DFT results

| Compound | Case | Method | Greatest force pulling the F back [eV/Å] | Rise of the F at the greatest force [Å] | Angle of its flight from the normal (as the F comes clear) [degrees] | Kinetic energy of its lateral motion (as the F comes clear) [eV] | Kinetic energy of the slab (as the F comes clear) [eV] | Largest displacement in the slab (as the F comes clear) [Å] |
|---|---|---|---|---|---|---|---|---|
| initially clean Ge(100)-p(2×2) (asymmetric dimers) with 6.3 F/nm² added | recoil ejection of F from the surface, kick along the outward normal to the F atom, which has 1 F-Ge bond to the surface and is outermost, 1.28 nm² cell at 0 K, one trajectory after a recoil of 5.165 eV | r2SCAN molecular dynamics | 3.55 | 0.53 | 24 | 0.09 | 0.18 | 0.44 |